SevenNet-0 (machine-learned potential) run on Hf4ZrN5 [Cm], neutral Hf vacancy (site 1 of 4), 30-atom cell, from the pure elements finished: ΔEf = 2.23 eV
DFT-PBEsol run on alpha′-CoFe(110), 7.9-Å-thick slab finished: density of states within about 0.2 eV of the Fermi energy = 0.697 states/eV per atom, spin polarisation near the Fermi level = -53.28 %, maximum spin magnetic moment on a single atom = 2.839 μ_B